Calculated properties

crystal & space group & system & lab value & functional & remark & theoretical band gap [eV] \\
\hline
ReMo3Te8 & Imm2 & - & - & rev-vdW-DF2 & - & 0.00 \\
MoReS4 & - & sheet, +1% uniaxial strain along a shortest lattice vector, other dimensions held & - & PBEsol & - & 0.00 \\
HfS2 & - & sheet & - & PBEsol & - & 1.11 \\
nickel monosilicide & Fm-3m & - & NiSi (Pnma): band gap = 0 eV (metallic, no gap) & TPSS & - & 0.00 \\
Al2SbAs & P3m1 & - & - & PBE & - & 0.28 \\
rhombohedral aluminum carbide & R-3m & (0001)-plane biaxial strain: -1.5% & unstrained Al4C3 (R-3m): band gap = 3.0 eV (approximate value) & HSE06 & - & 2.14 \\
ordered Hf$_{0.25}$Zr$_{0.75}$O$_2$ & I-42m & - & - & HSE06@PBE & - & 6.19 \\
ordered In$_{0.25}$Ga$_{0.75}$S & P3m1 & - & - & PBE+D3(BJ) & - & 1.24 \\
intermetallic NbMo & Pm-3m & - & - & optB88-vdW & - & 0.00 \\
ordered BiSbSe$_{1.5}$Te$_{1.5}$ & Cm & - & - & HSE06@PBE & - & 0.50 \\
CdSiN$_2$ & R3m & (0001)-plane biaxial strain: +1% & - & HSE06 & - & 0.56 \\
rutile-type ZrO2 & P42/mnm & -0.5% biaxial strain in the (001) plane & unstrained ZrO2 (phase not stated): band gap = 5.8 eV (indirect) & PBE & - & 3.67 \\
TaNbN2 & P-6 & -0.5% biaxial strain in the (0001) plane & - & PBE & - & 0.00 \\
lithium calcium silicate & P3$_1$21 & uniaxially strained by +2.4% along [0001], zero transverse strain & - & HSE06@PBE & - & 6.55 \\
BSb & P-6m2 & - & - & HSE06@PBE & doubtful: the step to a band edge, which was taken from another method's bands, may not hold here & 0.28 \\
indium fluoride & R-3c & - & band gap = 8.2 eV & AM05 & - & 4.15 \\
intermetallic BaAuBi & P6$_3$/mmc & - & - & LDA (VWN) & - & 0.00 \\
LaLuScAlO6 & R3 & - & - & r2SCAN & - & 4.42 \\
ordered Mg$_{0.75}$Zn$_{0.25}$Te & Pm-3m & - & - & PBE & - & 0.00 \\
HfTi$_2$NiSi$_4$ (hafnium titanium nickel silicide) & Pm & pressure: 20 GPa & - & r2SCAN & - & 0.00 \\
intermetallic Al$_3$Ni$_2$ & R-3m & +1% strain applied along the [0001] axis & - & PBE & - & 0.00 \\
ordered MoS$_{1.5}$Te$_{0.5}$ & P-6m2 & P3m1 ordering, 15% unlike pairs & - & PBE+D3(BJ) & - & 0.00 \\
TaHfSi (tantalum hafnium silicide) & P3$_2$12 & - & - & PBEsol & - & 0.00 \\
CuAu-type copper indium diselenide & - & +3% strain applied along the [001] axis & CuInSe2 (phase not stated): band gap = 1.04 eV (direct, p-type) & optB88-vdW & - & 0.00 \\
ordered ZnSnP$_{1.5}$As$_{0.5}$ & C2 & - & - & HSE06@PBE & - & 1.38 \\
GaAl & R-3m & -2% biaxial strain in the (0001) plane & - & LDA+SOC & - & 0.00 \\
intermetallic RuNi$_3$Sn$_4$ & R3 & - & - & LDA & - & 0.00 \\
intermetallic MnCoNi & P3m1 & (0001)-plane biaxial strain: -1.5% & - & r2SCAN & - & 0.00 \\
demicheleite-(I) (bismuth sulfoiodide) & Pnma & -1.5% strain applied along the [010] axis & unstrained BiSI (Pnma): optical gap = 1.56 eV (light polarised E parallel to c) & PBE+D3 & - & 1.68 \\
ordered WS$_{0.25}$Se$_{1.75}$ & P3m1 & (0001)-plane biaxial strain: +2.4% & - & LDA & - & 0.42 \\
Al$_5$InN$_6$ (aluminum indium nitride) & P31m & - & - & HSE06 & - & 4.20 \\
CaGa2 & P63/mmc & +2% biaxial strain in the (0001) plane, other dimensions held & - & r2SCAN & - & 0.00 \\